Simulation summary

According to r2SCAN, AgIrSc$_{2}$ in Fm$\bar{3}$m (same cell size and shape as Sc$_{2}$IrCu) has an average distance from each atom to its closest neighbor of 2.794 angstrom and a ⟨d$_{NN}$⟩ (Ag site, 8-fold coordination) of 2.794 angstrom. According to r2SCAN+rVV10, 3R-MoTe2 in R3m (+3% biaxial strain in the (0001) plane, other dimensions held) has an average distance from each atom to its closest neighbor of 2.749 angstrom, a shortest Mo nearest-neighbour distance of 2.749 angstrom and a longest Mo–X distance (X = first-shell neighbor) of 2.750 angstrom. At the r2SCAN level, Rb2LaBiTe4 in P2/m (on the lattice of Cs2LaBiTe4) shows an average distance from each atom to its closest neighbor of 3.377 angstrom and a ⟨d$_{NN}$⟩ (Rb site, 6-fold coordination) of 3.816 angstrom. At the r2SCAN level, Fe$_{3}$OPd in Pm$\bar{3}$m (same cell size and shape as Fe$_{3}$PdN) shows an average distance from each atom to its closest neighbor of 2.084 angstrom and a ⟨d$_{NN}$⟩ (O site, 6-fold coordination) of 1.924 angstrom. At the r2SCAN level, wurtzite ZnTe in P63mc (+3.6% shear strain between [11-20] and [0001]) shows an average distance from each atom to its closest neighbor of 2.638 angstrom, a shortest Zn nearest-neighbour distance of 2.638 angstrom and a longest Zn–X distance (X = first-shell neighbor) of 2.656 angstrom. At the HSE06 level, N$_{2}$OTaY in Fmm2 (same cell size and shape as LaTaN$_{2}$O) shows an average distance from each atom to its closest neighbor of 2.067 angstrom and a ⟨d$_{NN}$⟩ (Y site, 8-fold coordination) of 2.657 angstrom. According to r2SCAN, SrPt2Al9 in P6/mmm (on the lattice of SrCo2Al9) has an average distance from each atom to its closest neighbor of 2.538 angstrom and a ⟨d$_{NN}$⟩ (Pt site, 9-fold coordination) of 2.505 angstrom. According to r2SCAN, Li3TaSe2Te2 in Cmm2 (+1.5% uniaxial strain along [010], other dimensions held) has an average distance from each atom to its closest neighbor of 2.533 angstrom, a shortest Li nearest-neighbour distance of 2.605 angstrom and a longest Li–X distance (X = first-shell neighbor) of 3.291 angstrom. According to r2SCAN, Cs2Ge2O3 in R-3m (on the lattice of Cs2Sn2O3) has an average distance from each atom to its closest neighbor of 2.324 angstrom and a ⟨d$_{NN}$⟩ (Ge site, 3-fold coordination) of 1.977 angstrom. At the r2SCAN level, Ag$_{3}$CaSi$_{2}$ in Cmmm (same cell size and shape as CaAg$_{3}$Ga$_{2}$) shows an average distance from each atom to its closest neighbor of 2.778 angstrom and a ⟨d$_{NN}$⟩ (Si site, 8-fold coordination) of 2.717 angstrom. According to r2SCAN, ordered CuGa$_{0.5}$Al$_{0.5}$Se$_{2}$ in I$\bar{4}$ (same cell size and shape as Cu$_{2}$GaAlS$_{4}$) has an average distance from each atom to its closest neighbor of 2.282 angstrom and a ⟨d$_{NN}$⟩ (Se site, 4-fold coordination) of 2.290 angstrom. According to r2SCAN, Cd$_{6}$S$_{2}$SeTe$_{3}$ in P1 (same cell size and shape as Hg$_{6}$S$_{2}$Te$_{3}$Se) has an average distance from each atom to its closest neighbor of 2.648 angstrom and a ⟨d$_{NN}$⟩ (Cd site, 4-fold coordination) of 2.728 angstrom. According to HSE06, Na$_{2}$O$_{6}$TeTi in R3 (ε$_{biax}$ = -2.4% in the (0001) plane, all other strains zero) has an average distance from each atom to its closest neighbor of 1.967 angstrom, a shortest Ti nearest-neighbour distance of 1.894 angstrom and a longest Ti–X distance (X = first-shell neighbor) of 2.005 angstrom. According to r2SCAN, AsRbSn in R3m (same cell size and shape as KSnAs) has an average distance from each atom to its closest neighbor of 2.947 angstrom and a ⟨d$_{NN}$⟩ (Rb site, 14-fold coordination) of 3.834 angstrom. At the HSE06 level, ordered Ge$_{0.5}$Si$_{0.5}$O$_{2}$ in P222$_{1}$ (same cell size and shape as SnSiO$_{4}$) shows an average distance from each atom to its closest neighbor of 1.665 angstrom and a ⟨d$_{NN}$⟩ (Ge site, 4-fold coordination) of 1.741 angstrom. At the r2SCAN level, CLaMo$_{2}$Si$_{2}$ in P4/mmm (+2.4% axial strain along [110] at fixed cross-section) shows an average distance from each atom to its closest neighbor of 2.359 angstrom, a shortest La nearest-neighbour distance of 2.740 angstrom and a longest La–X distance (X = first-shell neighbor) of 2.740 angstrom. At the r2SCAN level, Pd2InGa in Fm-3m (on the lattice of Pd2InAl) shows an average distance from each atom to its closest neighbor of 2.744 angstrom and a ⟨d$_{NN}$⟩ (Ga site, 8-fold coordination) of 2.744 angstrom. At the HSE06 level, MgSe$_{4}$SiTl$_{2}$ in I$\bar{4}$2m (ε$_{biax}$ = +2% in the (001) plane, all other strains zero) shows an average distance from each atom to its closest neighbor of 2.582 angstrom, a shortest Se nearest-neighbour distance of 2.295 angstrom and a longest Se–X distance (X = first-shell neighbor) of 2.295 angstrom. At the r2SCAN level, InMgZn in P$\bar{6}$2m (same cell size and shape as MgZnAl) shows an average distance from each atom to its closest neighbor of 2.634 angstrom and a ⟨d$_{NN}$⟩ (In site, 12-fold coordination) of 2.918 angstrom. At the PBEsol level, WHfNbO$_6$ in P1 (using the WHfTiO$_6$ cell parameters) shows an average distance from each atom to its closest neighbor of 1.870 angstrom and a ⟨d$_{NN}$⟩ (Nb site, 4-fold coordination) of 1.869 angstrom. At the PBEsol level, AuCuGe$_{2}$Sr in I$\bar{4}$m2 (ε$_{biax}$ = +2.25% in the (001) plane, all other strains zero) shows an average distance from each atom to its closest neighbor of 2.736 angstrom, a shortest Sr nearest-neighbour distance of 3.391 angstrom and a longest Sr–X distance (X = first-shell neighbor) of 3.410 angstrom. According to r2SCAN, AgZn2Al in Pmmn (on the lattice of CuZn2Al) has an average distance from each atom to its closest neighbor of 2.570 angstrom and a ⟨d$_{NN}$⟩ (Ag site, 10-fold coordination) of 2.638 angstrom. At the r2SCAN level, ordered Sn$_{0.5}$Ge$_{0.5}$O$_{2}$ in I$\bar{4}$m2 (ε$_{biax}$ = +2% in the (001) plane, all other strains zero) shows an average distance from each atom to its closest neighbor of 1.940 angstrom, a shortest O nearest-neighbour distance of 1.864 angstrom and a longest O–X distance (X = first-shell neighbor) of 2.081 angstrom. At the r2SCAN+rVV10 level, Zr2MoS6 in C2/m (remark: doubtful: the cells may be in different spin or electronic states, so their differences needn't come from the stated change) shows an average distance from each atom to its closest neighbor of 2.501 angstrom and a ⟨d$_{NN}$⟩ (Mo site, 6-fold coordination) of 2.469 angstrom. At the HSE06 level, cadmium germanium phosphide chalcopyrite (ε$_{biax}$ = +1% in the (001) plane, all other strains zero) shows an average distance from each atom to its closest neighbor of 2.410 angstrom, a shortest Cd nearest-neighbour distance of 2.588 angstrom and a longest Cd–X distance (X = first-shell neighbor) of 2.588 angstrom. According to r2SCAN, CNVW in Pmn2$_{1}$ (same cell size and shape as NbWCN) has an average distance from each atom to its closest neighbor of 2.198 angstrom and a ⟨d$_{NN}$⟩ (V site, 6-fold coordination) of 2.222 angstrom. At the r2SCAN level, GeSn6C in P3m1 (+2.4% biaxial strain in the (0001) plane, other dimensions held) shows an average distance from each atom to its closest neighbor of 2.574 angstrom, a shortest C nearest-neighbour distance of 2.216 angstrom and a longest C–X distance (X = first-shell neighbor) of 2.216 angstrom. According to r2SCAN, 15R-ZnS in R3m (+4.5% biaxial strain in the (0001) plane, other dimensions held) has an average distance from each atom to its closest neighbor of 2.377 angstrom, a shortest S nearest-neighbour distance of 2.374 angstrom and a longest S–X distance (X = first-shell neighbor) of 2.415 angstrom. According to r2SCAN, AgC$_{2}$Pd in P6$_{3}$/mmc (same cell size and shape as PdAgO$_{2}$) has an average distance from each atom to its closest neighbor of 2.082 angstrom and a ⟨d$_{NN}$⟩ (C site, 4-fold coordination) of 2.093 angstrom. According to r2SCAN, ordered LiMg$_{0.5}$Zn$_{0.5}$N in R3m (applied [11$\bar{2}$0]–[1$\bar{1}$00] shear of +4.5%) has an average distance from each atom to its closest neighbor of 2.079 angstrom, a shortest Zn nearest-neighbour distance of 2.097 angstrom and a longest Zn–X distance (X = first-shell neighbor) of 2.452 angstrom. According to r2SCAN, AlRu$_{3}$ in Fm$\bar{3}$m (same cell size and shape as Fe$_{3}$Al) has an average distance from each atom to its closest neighbor of 2.505 angstrom and a ⟨d$_{NN}$⟩ (Ru site, 8-fold coordination) of 2.505 angstrom. At the r2SCAN level, AgAcPb2Se4 in I4/mmm, #139 (at the lattice parameters of NaAcPb2Se4) shows an average distance from each atom to its closest neighbor of 3.087 angstrom and a ⟨d$_{NN}$⟩ (Ag site, 6-fold coordination) of 3.088 angstrom.